Simulation summary

Compound; System; Functional; Remark; Result
GaAs (F-43m) at a substitutional P doping level of 3.4×10²⁰ cm⁻³ (As-site dopant fraction x = 1.56%); periodically repeated neutral dopants, lattice constants fixed at the undoped r2SCAN values, no SOC; LAK on r²SCAN geometries; not checked against measurements; "shift of the valence band edge on doping (aligned at the host's cores) -0.007 eV; spectral weight kept by the valence band edge 100 %; share of the valence band edge on P 0.9 %; shift of the conduction band edge on doping (aligned at the host's cores) -0.002 eV; spectral weight kept by the conduction band edge 100 %; share of the conduction band edge on P 0.9 %"
crystalline InAlP2 (P-4m2) with 6.8×10²⁰ cm⁻³ of Si impurities at 6.25% In-site occupancy; periodically doped ordered alloy, neutral impurities, r2SCAN cell parameters from before doping, excluding SOC; LAK on r²SCAN geometries; not checked against measurements; "shift of the valence band edge on doping (aligned at the host's cores) -0.048 eV; spectral weight kept by the valence band edge 95 %; share of the valence band edge on Si 0.2 %; shift of the conduction band edge on doping (aligned at the host's cores) -0.085 eV; spectral weight kept by the conduction band edge 92 %; share of the conduction band edge on Si 5.2 %"